Simulation summary

* the reaction Rh(CH2CHCH2)3* → Rh(CH2CHCH2)2(CH2CHCH)* + H* on Rh(211) precovered with 7.3 CO per nm², 1.78 nm² cell: optB88-vdW//rev-vdW-DF2 (remark: the same calculation in rev-vdW-DF2 missed its lab check on clean surfaces' barriers; an adsorbed state may be short-lived; the barrier may be too high, as the path starts above the reactants' lowest state) forward barrier Ea,fwd, referenced to the adsorbed reactant 1.10 eV
* clean Ta(110), Si atom (in SiH; bonded to H, and to 4 Ta of the surface) of the adsorbed product of the step SiH3* → SiH2* + H* (earlier: SiH4 dissociates at its bond to H), coverage 0.81 per nm²: r2SCAN ΔSCF on r2SCAN+rVV10 geometries (remark: its lab check passed, but had no case like this; the product may have lower forms) BE(Si 2p3/2) relative to the Fermi edge with single-line experimental calibration 98.74 eV
* elementary step SiCl₄* → SiCl₃* + Cl* on δ-phase Ni₂Si(100) in the b < a < c axis setting (Ni termination) with Si pre-adsorbed at 15.3 per nm², 1.05 nm² cell: rev-vdW-DF2 transition-state Si–Cl bond length for the bond being broken 2.22 Å, magnitude of the imaginary vibrational wavenumber at the saddle point, slab kept rigid 34 1/cm, Q_ads^TS (Bader, net) -0.38 e, ZPE difference between transition state and initial state -0.03 eV
* a-InGaO (In:Ga = 1:2), In atom (bonded to 6 O; 2.87 Å from the defect) at interstitial H (charge -1; as a hydroxyl; nearest metals Ga at 2.4 Å, Ga at 2.5 Å, Ga at 2.6 Å, Ga at 2.6 Å and In at 2.8 Å): r2SCAN meta-GGA (remark: not checked against measurements; a learned potential made the glass; metals trap two of the electrons, and in HSE06 such forms are almost never as stable as charge +1; includes a lasting rearrangement of the glass; without the cell's charged background, about 0.2 eV higher per unit of positive charge; with the core hole its sign may differ) initial-state In 1s core-level shift (CLS) from the mean In binding energy in the defect-free film 0.18 eV, In 1s binding energy shift in the initial-state approximation, relative to the same atom without the defect 0.01 eV
* the gas-phase ligand exchange Ir(hfac)(CO)2 + Al(CH3)3 → Ir(CH3)(CO)2 + Al(hfac)(CH3)2, hfac: hexafluoroacetylacetonate: PW6B95-D3(BJ)//ωB97X-D3(BJ) (remark: not checked against measurements) ΔH‡ (298 K, singlet path, vs. separated reactants) 8.8 kJ mol⁻¹
* Al(N(CH3)2)2(dmap) adsorbed on Al-terminated NiAl(100), dmap: 1-dimethylamino-2-propoxide: rev-vdW-DF2 longest C-N bond length in the adsorbate 1.50 Å, longest Al-N bond length in the adsorbate 2.00 Å
* H₃O⁺-assisted HF scission of the B–N bond in B(NH₂)(OH)–NHB(NH₂)₂ in water (boron nitride cluster model), 3 further explicit waters, etchant at 1 mol/L, its parts already together, associative path: r2SCAN-D4/SMD//B3LYP-D4 (remark: this method missed its lab check; probably overstates the barrier, as another protonated group would leave first; rough, as its top isn't a saddle) Gibbs energy of activation at 25 °C taken as the largest increase from the reactants or any preceding minimum 57.6 kJ mol⁻¹, lg(k/s⁻¹) per bond from Eyring theory at 25 °C and c(preassociated etchant) = 1 mol/L 2.7
* the gas-phase protolysis Rh(MeCp)(chd) + HBr → Rh(chd)Br + MeCpH, MeCpH: 1-methylcyclopentadiene, chd: 1,3-cyclohexadiene: r2SCAN-D4//ωB97X-D3(BJ) (remark: the same calculation in ωB97M-V missed its lab check on transition metals' reaction enthalpies) enthalpy of reaction at 298 K 65.4 kJ mol⁻¹
* wurtzite aluminum nitride, oxygen-sulfur pair (O_N–S_N), charge +1, spin 1/2, about C1 symmetry, nucleus: S with 4 Al at 2.21 to 2.28 Å, part of the defect, 2.28 Å from the atom with the most spin: PBEsol on HSE06 geometries (remark: this charge is never the stable one) e²Qq/h of ³³S -1.29 MHz, Voronoi atomic spin population ρ 0.000 electrons
* breakdown of CH₃C already adsorbed on Al-terminated Ni₂Al₃(101̄1) into CH₃* and adsorbed C: rev-vdW-DF2 (remark: this method missed its lab check) forward barrier Ea,fwd, referenced to the adsorbed reactant 1.71 eV
* ferroelectric orthorhombic hafnium oxide, titanium-zirconium pair (Ti_Hf–Zr_Hf), charge -1, spin 1/2, about C1 symmetry, nucleus: Ti with 7 O at 2.03 to 2.39 Å, part of the defect and with the most spin: HSE06 hybrid DFT (remark: transition-metal guests' couplings missed their lab check; much of the isotropic part may be the PAW potential's error; the electron may be partly the host's own; the orbital term is left out, and may be large) smallest-magnitude principal value of the ⁴⁷Ti hyperfine tensor 20.3 MHz, principal titanium-47 hyperfine parameter of intermediate magnitude 32.6 MHz, ⁴⁷Ti principal hyperfine coupling constant (largest in magnitude) 80.0 MHz, core correction A1c to the isotropic ⁴⁷Ti HFCC 62.0 MHz
* (Dy + Ta)-doped rutile TiO₂ (16-f.u. cell, Ti sites substituted with 1 Dy and 1 Ta), lowest arrangement found, stress-free, space group Cm, the ideal rutile cell's axes a ≤ b, single domain at 0 K and fixed strain: DFT-LDA (remark: the same calculation in r2SCAN+rVV10 missed its lab check; the rutile cell can't hold a distortion that may lower it; a very soft mode makes the permittivity uncertain along one axis; functionals disagree on how polar it is; the cell is polar, so this may be a frozen ferroelectric's response; undoped rutile TiO2 comes out much too soft) lowest principal value of the static dielectric constant κ 191, second-largest eigenvalue of the total (electronic + ionic) dielectric tensor 483, max. principal static k-value 1420